Computed values

1. O vacancy plus S close to the interface between orthorhombic-phase Hf0.5Zr0.5O2(100) and amorphous SiO2, 0.7 Å into the orthorhombic Hf0.5Zr0.5O2 from interface 1: DFT-HSE06 (remark: one site in one model; a lower state of another sort isn't counted; the defect moves or rebonds away from this site; includes a wider rearrangement of the stack; not checked against measurements) binding energy (positive if bound) relative to a free S atom (Fermi level at the VBM of orthorhombic Hf0.5Zr0.5O2) 8.91 eV
2. an O vacancy with added S near the interface of amorphous HfO2 on amorphous In2O3, 1.0 Å into the amorphous HfO2 from interface 1: DFT-HSE06 (remark: one site in one model; a lower structure may be missing; includes a wider rearrangement of the stack; its depth differs with its charge; not checked against measurements) binding energy of S relative to a free S atom (positive if bound), Fermi level at the VBM of amorphous In2O3 8.03 eV, binding energy Eb referenced to an isolated S atom, positive for a bound state, for the Fermi level at the middle of the amorphous In2O3 band gap 3.96 eV
3. SiO2 on biaxially strained Si0.75Ge0.25(001) (in-plane lattice constant of Si), Si dangling bond (backed by two Si and one Ge, a centre of the Pb family) with added S near the interface, 0.9 Å into the Si0.75Ge0.25 from interface 1: DFT-HSE06 (remark: one site in one model; the site was built around H, so may be tight; a lower structure may be missing; not checked against measurements) E_bind of S (isolated-atom reference, positive = stable against loss of the atom), same charge 0 with and without the atom 3.25 eV, E_bind of S (isolated-atom reference, positive = stable against loss of the atom), same charge -1 with and without the atom 3.66 eV, E_bind(S) (isolated-atom reference, exothermic positive, EF at midgap of Si0.75Ge0.25) 3.56 eV, binding energy with respect to free atomic sulfur for a Fermi level at the Si0.75Ge0.25 conduction-band edge (positive means favourable) 3.66 eV
4. O vacancy with added S near the amorphous SiO2/amorphous InGaZnO4 interface, 1.3 Å into the amorphous InGaZnO4 from interface 1: DFT-HSE06 (remark: one site in one model; a lower structure may be missing; the passivant doesn't stay bonded at the defect; includes a wider rearrangement of the stack; an unsure charge correction; its depth differs with its charge; not checked against measurements) binding energy of S relative to a free S atom (positive if bound), Fermi level at the VBM of amorphous InGaZnO4 10.88 eV, binding energy Eb referenced to an isolated S atom, positive for a bound state, for the Fermi level at the middle of the amorphous InGaZnO4 band gap 5.63 eV
5. an O vacancy with added S near the interface of amorphous La2O3 on amorphous SiO2, 0.5 Å into the amorphous La2O3 from interface 1: DFT-r2SCAN (remark: one site in one model; includes a wider rearrangement of the stack; its depth differs with its charge; not checked against measurements) binding energy Eb referenced to an isolated S atom, positive for a bound state, for the Fermi level at the conduction band minimum of amorphous La2O3 6.16 eV
6. O vacancy with added S near the amorphous HfO2/amorphous SiO2 interface, 1.2 Å into the amorphous HfO2 from interface 1: DFT-HSE06 (remark: one site in one model; a nearby site is lower; a lower state of another sort isn't counted; a lower structure may be missing; includes a wider rearrangement of the stack; not checked against measurements) E_bind of S (isolated-atom reference, positive = stable against loss of the atom), same charge +2 with and without the atom 2.30 eV, binding energy Eb referenced to an isolated S atom, positive for a bound state, for the Fermi level at the middle of the amorphous HfO2 band gap 3.81 eV
7. an As dangling bond (backed by one Al, one Ga and one In) with added S near the interface of Al2O3 on As-terminated In0.5Ga0.5As(001), 0.8 Å into the In0.5Ga0.5As from interface 2, the lower As-terminated (001) face of In0.5Ga0.5As against Al2O3: DFT-HSE06 (remark: one site in one model; the site was built around H, so may be tight; a lower structure may be missing; the passivant also bonds to other atoms; a nearby site is lower; a lower state of another sort isn't counted; not checked against measurements) E_bind of S (isolated-atom reference, positive = stable against loss of the atom), same charge -1 with and without the atom 3.59 eV, binding energy with respect to free atomic sulfur for a Fermi level at the In0.5Ga0.5As conduction-band edge (positive means favourable) 3.59 eV
8. N vacancy with added S near the Al2O3/GaN(0001) interface, 1.5 Å into the GaN from interface 1, the Ga face, (0001), of GaN against Al2O3: DFT-HSE06 (remark: one site in one model; its depth differs with its charge; not checked against measurements) E_bind of S (isolated-atom reference, positive = stable against loss of the atom), same charge -1 with and without the atom 2.68 eV
9. near-interfacial C DB (three back bonds to Si) with added S in a stack of SiO2 on {0001}-oriented 4H-SiC, 0.9 Å into the 4H-SiC from interface 2, the C face, (000-1), of 4H-SiC against SiO2: HISS (remark: one site in one model; the site was built around H, so may be tight; a lower structure may be missing; not checked against measurements) E_bind of S (isolated-atom reference, positive = stable against loss of the atom), same charge -1 with and without the atom 2.06 eV, S binding energy relative to the gas-phase atom (positive when bound, electron chemical potential at the 4H-SiC CBM) 2.06 eV